Calculated properties

DFT (PBEsol) predicts that zinc atoms randomly occupying aluminum lattice sites in NiAl in Pm$\bar{3}$m (6.1 defects per 100 lattice sites, i.e. 12% of the Al sublattice) has a d$_{min}$(Zn–Zn) of 2.83 Å, a shortest Zn–Al distance of 2.82 Å, a shortest Zn–Ni distance of 2.47 Å, a d$_{min}$(Al–Al) of 2.84 Å, a shortest Al–Ni distance of 2.44 Å and a d$_{min}$(Ni–Ni) of 2.79 Å. DFT (PBEsol) gives randomly placed Zn atoms on Ru sites in RuAl in Pm-3m (6.1 per 100 lattice sites, or 12% of the Ru sites) a d$_{min}$(Zn–Zn) of 3.01 Å, a shortest Zn–Ru distance of 2.76 Å, a shortest Zn–Al distance of 2.56 Å, a d$_{min}$(Ru–Ru) of 2.89 Å, a shortest Ru–Al distance of 2.46 Å and a d$_{min}$(Al–Al) of 2.73 Å.